DFT results

According to vdW-DF2, Lu$_2$PdAg in P4/mmm has a lowest ω$_{opt}$(Γ) (< 0 if imaginary) of 60.74 1/cm. According to r2SCAN meta-GGA, Nb$_2$Mo in Cmcm has a lowest ω$_{opt}$(Γ) (< 0 if imaginary) of 133.8 1/cm. According to HSE06 hybrid DFT, MoAlGe in P3$_2$12 (using the MoSiGe cell parameters) has a lowest ω$_{opt}$(Γ) (< 0 if imaginary) of 103.5 1/cm. According to rVV10, TaPt$_2$SSe$_5$ in P3m1 (at 3 gigapascals) has a lowest ω$_{opt}$(Γ) (< 0 if imaginary) of 29.98 1/cm. According to PET-OMat-S (machine-learned potential), La2Pd2GeAs in P-6m2 (at 2 GPa) has a lowest ω$_{opt}$(Γ) (< 0 if imaginary) of -37.02 1/cm. At the DFT (PBEsol) level, PdPtBr6 in R-3 shows a lowest ω$_{opt}$(Γ) (< 0 if imaginary) of 53.59 1/cm. According to DFT (PBEsol), EuMg$_6$In$_2$ in P4/mmm has a lowest ω$_{opt}$(Γ) (< 0 if imaginary) of 58.27 1/cm. According to r2SCAN meta-GGA, B$_2$AsSb in R3m (using the B$_2$PSb cell parameters) has a lowest ω$_{opt}$(Γ) (< 0 if imaginary) of 84.25 1/cm. According to r2SCAN meta-GGA, Hf$_2$AlSi$_2$ in Immm (biaxial ε$_∥$ = +1.6%, (010) plane) has a lowest ω$_{opt}$(Γ) (< 0 if imaginary) of 94.60 1/cm. According to r2SCAN meta-GGA, Cd$_5$ZnSeS$_3$Te$_2$ in Cm (biaxial ε$_∥$ = -3%, (010) plane) has a lowest ω$_{opt}$(Γ) (< 0 if imaginary) of 31.76 1/cm. According to r2SCAN meta-GGA, BaMgSnSe$_4$ in P4/nbm (using the BaMgTiSe$_4$ cell parameters) has a lowest ω$_{opt}$(Γ) (< 0 if imaginary) of 34.71 1/cm, a mean electronic dielectric constant ε$_∞$ of 4.894, a directionally averaged long-wavelength refractive index of 2.212 and an optical anisotropy Δn (n$_e$ − n$_o$) of 0.056. At the Tersoff (force field) level, GeSi$_4$ in I$\bar{4}$m2 (at 1.5 gigapascals) shows a lowest ω$_{opt}$(Γ) (< 0 if imaginary) of 102.0 1/cm. At the HISS level, C15 TaV$_2$ (-1% [110] uniaxial strain) shows a lowest ω$_{opt}$(Γ) (< 0 if imaginary) of -86.13 1/cm. At the SevenNet-0 (machine-learned potential) level, BaMgGe in Pnma shows a lowest ω$_{opt}$(Γ) (< 0 if imaginary) of 38.88 1/cm. At the r2SCAN meta-GGA level, Zn$_4$NiAu in P4/mmm (using the Pt$_4$NiAu cell parameters) shows a lowest ω$_{opt}$(Γ) (< 0 if imaginary) of 26.08 1/cm. According to HSE06 hybrid DFT, NiSn$_4$ in I4/mmm (biaxial ε$_∥$ = -2.4%, (001) plane) has a lowest ω$_{opt}$(Γ) (< 0 if imaginary) of 39.19 1/cm. At the PET-OMat-S (machine-learned potential) level, CoAu in P4/nmm shows a lowest ω$_{opt}$(Γ) (< 0 if imaginary) of 57.11 1/cm. At the r2SCAN meta-GGA level, B2 NiMn in Pm$\bar{3}$m (+0.8% [110] uniaxial strain) shows a lowest ω$_{opt}$(Γ) (< 0 if imaginary) of 257.1 1/cm. According to r2SCAN meta-GGA, VC2 in P6/mmm (on the lattice of VB2) has a lowest ω$_{opt}$(Γ) (< 0 if imaginary) of -519.9 1/cm. At the rVV10 level, Sb$_2$Se$_2$Te in R3m shows a lowest ω$_{opt}$(Γ) (< 0 if imaginary) of 44.24 1/cm. At the r2SCAN meta-GGA level, Ca4La4IrRu in I4/mmm shows a lowest ω$_{opt}$(Γ) (< 0 if imaginary) of -46.44 1/cm. According to r2SCAN meta-GGA, LuSbS$_4$ in C2/c has a lowest ω$_{opt}$(Γ) (< 0 if imaginary) of 66.94 1/cm. At the DFT (PBEsol) level, Au7Co in Fm-3m (remark: not the ground state) shows a lowest ω$_{opt}$(Γ) (< 0 if imaginary) of 39.23 1/cm. At the DFT (PBEsol) level, CaPtMnSi2 in I-4m2 shows a lowest ω$_{opt}$(Γ) (< 0 if imaginary) of 156.4 1/cm. According to rVV10, TiAsH in F$\bar{4}$3m has a lowest ω$_{opt}$(Γ) (< 0 if imaginary) of -449.2 1/cm. At the rVV10 level, GeSnS$_2$Se$_2$ in Pm (using the HfSnS$_2$Se$_2$ cell parameters) shows a lowest ω$_{opt}$(Γ) (< 0 if imaginary) of 57.77 1/cm. At the r2SCAN meta-GGA level, HgMg$_4$Se$_4$Te in Imm2 shows a lowest ω$_{opt}$(Γ) (< 0 if imaginary) of 27.18 1/cm. At the DFT-LDA level, SrClI in P3m1 shows a lowest ω$_{opt}$(Γ) (< 0 if imaginary) of 99.27 1/cm. At the AM05 level, GeO$_2$ in Pna2$_1$ shows a lowest ω$_{opt}$(Γ) (< 0 if imaginary) of 83.23 1/cm. According to DFT (PBEsol), Be$_3$HgS$_4$ in Cmmm has a lowest ω$_{opt}$(Γ) (< 0 if imaginary) of -306.3 1/cm. At the r2SCAN meta-GGA level, MnCo$_3$ in Pm$\bar{3}$m shows a lowest ω$_{opt}$(Γ) (< 0 if imaginary) of 204.1 1/cm. According to DFT (PBEsol), Mg$_2$SnPbS$_2$Se$_2$ in Cm (+2% [001] uniaxial strain) has a lowest ω$_{opt}$(Γ) (< 0 if imaginary) of 55.51 1/cm.